Simulation summary

## Sc5BiSe4 (Immm), +1% biaxial strain in the (001) plane, other dimensions held
HSE06 results
density of states within about 0.2 eV of the Fermi level: 0.471 states/eV per atom

## ditungsten trinitride (P6₃/mmc)
HSE06+D3(BJ) results
density of states within about 0.2 eV of the Fermi level: 0.271 states/eV per atom

## trimanganese silicide (P6₃/mmc), uud spin arrangement
r²SCAN results
density of states within about 0.2 eV of the Fermi level: 0.519 states/eV per atom
spin polarisation near the Fermi level: -26.81 %
largest spin moment on one atom: 3.350 μB
experiment: Mn3Si (DO3, Fm-3m): ordered moment 0.19 μB (for Mn, A,C site)

## Ti2PtSe6 (C2/m), at 6 GPa
LDA results
density of states within about 0.2 eV of the Fermi level: 0.304 states/eV per atom

## AuPd₂SnBi (P3m1)
HSE12s results
density of states within about 0.2 eV of the Fermi level: 0.302 states/eV per atom

## Hf3Zr3PdSb2 (P-62m), +4.5% biaxial strain in the (0001) plane, other dimensions held
SCAN results
density of states within about 0.2 eV of the Fermi level: 0.559 states/eV per atom

## Fe₃Pt₂ (P6₃/mmc)
vdW-DF-C09 results
density of states within about 0.2 eV of the Fermi level: 0.973 states/eV per atom
spin polarisation near the Fermi level: -82.88 %
largest spin moment on one atom: 3.171 μB

## RuPt₂AgAl₄ (Pmmm)
PBEsol results
density of states within about 0.2 eV of the Fermi level: 0.313 states/eV per atom

## TiNb₅NiPt (Pmm2)
HSE06 results
density of states within about 0.2 eV of the Fermi level: 0.490 states/eV per atom

## Ti₃MnPd₄ (P4/mmm)
MS-PBEl results
density of states within about 0.2 eV of the Fermi level: 0.561 states/eV per atom

## ScZrSnN (P-6m2), constrained to the ScTiSnN lattice
r²SCAN results
density of states within about 0.2 eV of the Fermi level: 0.286 states/eV per atom

## SrInN (P4/nmm)
r2SCAN+rVV10 results
density of states within about 0.2 eV of the Fermi level: 0.163 states/eV per atom